We ran r²SCAN+rVV10//rev-vdW-DF2 on CH3CH2OH adsorbed on Ru(0001) precovered with 2.9 tmm per nm² (1.02 nm² cell, tmm: trimethylenemethane) (remark: the same calculation in rev-vdW-DF2 missed its lab check on clean surfaces; it binds differently on the clean surface) and found that its weakening of adsorption relative to the clean surface (positive if weaker) is 0.65 eV.
We ran RPBE//rev-vdW-DF2 on CH2OH adsorbed on the Mo(321) surface with 2.4 preadsorbed Cp ligands per nm² (slab area 1.67 × 10⁻¹⁴ cm² per cell) (remark: the same calculation in rev-vdW-DF2 missed its lab check on clean surfaces; the layer has a lower arrangement that the search missed; the clean surface's cell may differ in width) and found that its weakening of adsorption relative to the clean surface (positive if weaker) is 0.95 eV.